Simulation summary

formula  symmetry  method  bulk modulus [GPa]  measured
Na2HgSiO4  Pc  r2SCAN meta-GGA  73  -
Be2SiC2  P42/nmc  r2SCAN meta-GGA  199  -
Zr3Ti2Ge3  P6_3/mcm  r2SCAN meta-GGA  134  -
NaPrTe2  I41/amd  r2SCAN+rVV10  37  -
MgCr2O4  Fd-3m  r2SCAN+U  187  bulk modulus 189 GPa (spinel)
Mn7Pt24Bi  Pm-3m  r2SCAN meta-GGA  219  -
Pt9As8  Fm-3m  r2SCAN+rVV10  137  -
Er2O2Se (erbium oxyselenide)  P-3m1  r2SCAN meta-GGA  127  -
PbGd15O24  P1  r2SCAN meta-GGA  138  -
In2TeSe5  R3m  r2SCAN+rVV10  32  -
Ba5Sc2Nb3Te5  I4/mmm  DFT (PBEsol)  39  -
V5S9  C2/m  r2SCAN meta-GGA  50  -
BePo  P63mc  r2SCAN meta-GGA  50  -
Y2Os2O7 pyrochlore  -  r2SCAN meta-GGA  215  -
CsRuIrSi2  I-4m2  r2SCAN meta-GGA  48  -
Cs3Sc8Th3Se16  R-3m  r2SCAN meta-GGA  50  -
BaTeO3 (barium tellurite)  P2_1/m  r2SCAN meta-GGA  48  -
Ca2PaB6C6  Pbam  DFT (PBEsol)  168  -
Mo2Pd  C2/m  r2SCAN meta-GGA  236  -
PtTe  R-3m  r2SCAN+D4  65  -
CuAlTe2  P-4m2  r2SCAN+rVV10  59  -
TaTe2 (tantalum(IV) telluride)  R3m  r2SCAN+D4  33  -
L12 TiNi3  -  r2SCAN meta-GGA  213  -
Li2Ni23O24  P2/m  r2SCAN+U  202  -
CaNiBN  P4/nmm  r2SCAN meta-GGA  139  -
AlZr3Ti5WO20  P-1  r2SCAN meta-GGA  196  -
Sr2PtO3  Imm2  r2SCAN+rVV10  117  -
Gd2Ti2O5Se2  I4/mmm  r2SCAN meta-GGA  91  -
AuGeP  R3m  r2SCAN meta-GGA  77  -
Bi3Ir3O11  Pn-3  r2SCAN meta-GGA  153  -
MgZn2In4Al3SnSbN12  P1  r2SCAN+rVV10  161  -
Co12Ni9Te4  P4mm  r2SCAN meta-GGA  109  -